First-principles data

Task: estimate the vdW-DF-cx result for Ba3GeAlSn2 in Imm2.
Answer: density of states within about 0.2 eV of the Fermi level 0.518 states/eV per atom

Task: estimate the DFT (PBEsol) result for Th2NiSnN2As2 in P-4m2.
Answer: reflectance at 589 nm 44.30 %, refractive index at 589 nm 4.262, extinction coefficient at 589 nm 1.709, refractive index at 193 nm 1.270 and extinction coefficient at 193 nm 2.458

Q: What does HSE06 hybrid DFT give for Y3Hg4Al2 in C2/m (on the lattice of Y3Zn4Al2)?
A: The theoretical band gap is 0.00 eV.

Q: What does HSE06 hybrid DFT give for Pb7SnS6Se2 in P2/m (-1.5% biaxial strain in the (100) plane)?
A: The lattice constant a is 7.442 Å, the lattice constant b is 4.177 Å, the lattice constant c is 13.87 Å, the density is 7.524 g/cm³, the mean distance to the nearest neighbour is 2.958 Å and the shortest distance from Pb to its first shell of neighbours is 2.925 Å.

Q: What does PET-OMAD-S+D3(BJ) (machine-learned potential) give for Sc2GaAlN4 in Cm?
A: The shear modulus (Hill average) is 147.4 GPa, the Young's modulus (Hill average) is 362.8 GPa, the Poisson's ratio (Hill average) is 0.231, the longitudinal speed of sound in a polycrystal is 9.076 km/s, the transverse speed of sound in a polycrystal is 5.368 km/s and the elastic Debye temperature is 825.9 K.

Q: What does HSEsol give for Au6Si in R-3m?
A: The density of states within about 0.2 eV of the Fermi level is 0.224 states/eV per atom.

Task: estimate the r2SCAN+rVV10 result for Pt2Ni3Pb4 in P3m1.
Answer: volume 18.7 Å³/atom

Task: estimate the r2SCAN meta-GGA result for MgBeSe2 in I-42d.
Answer: lattice constant a 5.640 Å, lattice constant c 10.72 Å, density 3.724 g/cm³ and mean distance to the nearest neighbour 2.337 Å